Computed values

With r2SCAN with semicore states, we obtain for an O atom (bonded to 2 In, 1 Ga and 1 Zn at 1.87 to 2.37 Å) in amorphous In-Ga-Zn oxide (In:Ga:Zn = 2:1:2) (defect-free, quenched sample 4) (remark: such values missed their lab check; a learned potential made the glass) a ¹⁷O QCC (C_Q) of -2.61 MHz.
Calculations on the aqueous-phase reaction between H2O2 and Si(OH)2(SiH3)2 forming Si(OH)2(OOH)(SiH3) and SiH4 (non-ionized species at 1 mol·L⁻¹ in pure water, solvent not modeled explicitly) with r2SCAN-D4/SMD//B3LYP-D4 (remark: checked against only a few measurements) yield a reaction Gibbs energy Δ_rG at 25 °C of -102.9 kJ mol⁻¹.
With HSE06 on r2SCAN+rVV10 geometries, we obtain for cubic (zinc blende) Al0.75Sc0.25N with 12.5 cation% substitutional Ca and compensating N vacancies (4.17% of N sites) (fully relaxed Al30Sc12Ca6N46 supercell, one special quasi-random structure) (remark: this method missed its lab check) a computed E_g (counting any defect levels) of 2.59 eV.
With HSE06 on r2SCAN+rVV10 geometries, we obtain for B3-type AlN with Nd at 16.7% cation-site occupancy (fully relaxed Al40Nd8N48 supercell, one special quasi-random structure) (remark: this method missed its lab check; 4f levels left out) a computed E_g (counting any defect levels) of 3.82 eV.
With r2SCAN+rVV10, we obtain for the reaction SiH3CH3(g) → SiH3* + CH3* (dissociative adsorption) at the two atoms of one dimer (bare Si and bare Si) on Si(001)-(2×1):H surface, apart from the reacting sites (2.36 nm² simulation cell) a d(Si-Si) of the new bond, product of 2.34 Å and a d(C-Si) of the new bond, product of 1.90 Å.
Calculations on gaseous WO2Me2 (name: dimethyldioxotungsten) with binary-encounter-Bethe (BEB) theory on Hartree-Fock orbitals with an ωB97M-V threshold (remark: not checked against measurements; Hartree-Fock's electronic state may differ from DFT's) yield a peak total electron-impact ionisation cross-section of 12.0 Å² and an E(σ_max) for electron-impact ionization of 85 eV.
With RPBE, we obtain for a single Ru adatom on the Ru_0.75Ge_0.25 surface alloy on Ru(0001) (alloyed in the top layer only) (remark: not checked against measurements; the added element's arrangement is assumed) a minimum activation energy for surface diffusion by hopping of 0.504 eV and an activation energy for adatom exchange with a surface atom of 0.663 eV.
Calculations on the reaction AlCl3 → AlCl2* + Cl* at a full inhibitor layer of (dimethylamino)trimethylsilane (bound by SiMe3(NMe2) → SiC5H14N* + ½ H2; 2.0 per nm²) on clean tungsten (110) surface (1.48 nm² periodic slab model) with rev-vdW-DF2//r2SCAN+rVV10 (remark: not checked against measurements; other bonds change too; the inhibitors move aside, over an unknown barrier) yield a ΔE_r for forming the adsorbed products from the non-interacting reactants of -2.11 eV.
Calculations on substitutional Ge at a top-layer Al site of the Al-terminated θ-CuAl2(001) surface with r2SCAN+rVV10 on rescaled rev-vdW-DF2 geometries (remark: the same calculation in rev-vdW-DF2 missed its lab check on pure metals) yield a substitution energy E_sub (Ge on the Al site, elemental solid reference states) of 0.12 eV.
Calculations on the aqueous cleavage of the Si-Si bond of SiH2(OH)-SiH2BH3⁻ (a cluster model of boron-doped silicon) by HF (3 additional explicit water molecules, 1 M etchant, associative mechanism) with ωB97M-V/SMD//B3LYP-D4 (remark: this method missed its lab check; the change with temperature is unreliable) yield a Gibbs free energy barrier at 80 °C (largest rise from the reactants or any preceding minimum) of 146.9 kJ mol⁻¹ and a log₁₀(k_TST/s⁻¹) per bond (80 °C, [etchant] = 1 M) of -8.9.
Calculations on monolayer H-MoTe2 on a polar monolayer of α-In2Se3 (2×2 on √3×√3 cells, rotated by 30°, the polar layer strained to fit, the polar layer's dipole towards H-MoTe2, which lies on its fourfold side) with r2SCAN+rVV10 (remark: not checked against measurements) yield a valence band maximum relative to the vacuum above (at K in the supercell's folded zone) of -5.076 eV, a contribution of layer 1 from the bottom to the valence band maximum of 0.00 %, a contribution of layer 2 from the bottom to the valence band maximum of 100 %, a CBM energy vs. upper vacuum level (supercell Γ point) of -4.156 eV, a layer 1 contribution to the CBM (layers counted from the bottom) of 90 % and a layer 2 contribution to the CBM (layers counted from the bottom) of 10 %.
Calculations on acetic acid adsorbed on clean cobalt (0001) surface (0.84 nm² periodic slab model) with r2SCAN+rVV10 yield a change in the cell's dipole moment on adsorption (positive if its positive end points outward) of 0.56 e Å, a change in work function upon adsorption of -1.19 eV, a ZPE correction to E_ads of 0.00 eV and a harmonic adsorption entropy at 250 °C and 1 bar of -158 J/(mol K).
Calculations on GaN:Be (P6_3mc, N_Be = 6.1×10²⁰ cm⁻³, substitutional on 1.39% of the Ga sublattice) (periodic dopants in charge state q = 0, undoped lattice parameters from r2SCAN, w/o SOC) with TASK on r2SCAN geometries (remark: the same calculation in HSE06 missed its lab check) yield a computed E_g(charged) − E_g(neutral) for the undoped host with as many holes in jellium of 0.018 eV, an increase in the absorption threshold energy on adding the same number of holes to the undoped host in jellium of 0.193 eV, an optical mass of the pristine host at the same hole density with compensating jellium of 1.43 m_0 and an unscreened ħω_p (undoped host, same hole concentration in jellium) of 0.767 eV.
With optB88-vdW on rev-vdW-DF2 geometries, we obtain for an ordered monolayer of the alkyne C12H5F17 (R-C≡CH → RCC* + ½ H2, R = 1H,1H,2H,2H-perfluorodecyl) on bare Mo(110) substrate (2.86 × 10¹⁴ molecules/cm², 1 per cell) (remark: not checked against measurements; noisy by about 0.05 eV) a work function of the unfunctionalized surface of 4.84 eV.
With rev-vdW-DF2//r2SCAN+rVV10, we obtain for initially clean Ni(110) after adsorption of 2.9 H atoms per nm² (in-plane supercell area: 0.68 nm2) (remark: its electronic state is in doubt; r2SCAN+rVV10 missed its lab check on level shifts) a work function of 4.81 eV and a change in surface work function compared with the surface before modification of 0.02 eV.
With rev-vdW-DF2//r2SCAN+rVV10, we obtain for the ligand transfer F* + AlCl(CH3)2 → Cl* + AlF(CH3)2, which hands Cl to a top Al atom (originally bonded to 6 F) on 6-fold site of α-AlF3(01-12) (in-plane supercell area: 1.92 nm2) (remark: r2SCAN+rVV10 missed its lab check on barriers; a higher saddle may lie on the way; a lower path may exist) an E(TS) − E(adsorbed state) of 1.17 eV, a transition-state energy relative to the separated reactants of -0.75 eV, an activation energy of the reverse reaction, measured from the adsorbed products of 1.62 eV and an overall energy barrier, desorption included (largest energy rise from any state to any later state) of 2.47 eV.